1. methylated a-SiO2 representing SiOCH, with surface densities of 2.8 nm⁻² for Si-CH3 and 1.4 nm⁻² for OH, pinacolborane adsorbed, cell footprint 1.45 nm²: HSE06-D3(BJ)//r²SCAN+rVV10 (remark: not checked against measurements; one patch of a glass that a learned potential made; the slab may have a lower form) molecular adsorption energy (negative if bound) -0.82 eV
2. Al–Sc co-doped polar o-phase Hf0.5Zr0.5O2 (Pca2_1) with Al on 6.25% and Sc on 6.25% of cation sites, compensated by vacancies on 3.12% of O sites, fully relaxed, one Hf14Zr14Al2Sc2O62 SQS, uniform shift-across (SA) switching path through Pbcm, O passing through the cation planes: r²SCAN+rVV10 (remark: not checked against measurements; a more distorted form of the stress-free polar phase is lower) switching barrier 133.7 meV per formula unit, energy of the reversed state relative to the start, with the dopants left in place 13.5 meV per formula unit, spontaneous polarization (half the charge switched along c) 74.0 μC/cm²
3. Hf2Si2O5N2 with an amorphous structure, reaction Si-O + H2O → Si-OH + H-O of one molecule with one Si-O bond, one 1.62 Å bond screened for low saddle-point and product energies, nearest neighbours 3 O plus 1 N for the attacked Si and 2 Si for the leaving O, whose bond angle is 132°: PBE0-D3(BJ) on r²SCAN+rVV10 geometries (remark: not checked against measurements; a learned potential made the glass; other bonds change too; the search is unsure in glasses with a metal; includes a lasting rearrangement of the glass) energy of the molecule beside the bond before it reacts (relative to the free gas and the empty glass) -1.51 eV
4. the reaction SiI3N(CH3)2* → N(CH3)2* + SiI3* on Si-terminated Mo3Si(110): harmonic transition-state theory on r²SCAN+rVV10//rev-vdW-DF2 (remark: the same calculation in rev-vdW-DF2 missed its lab check on barriers; an adsorbate has partly split) log10 of the forward rate constant in s⁻¹ (200 °C) 9.1, log10 of the forward rate constant in s⁻¹ (300 °C) 9.8, log10 of the forward rate constant in s⁻¹ (400 °C) 10.3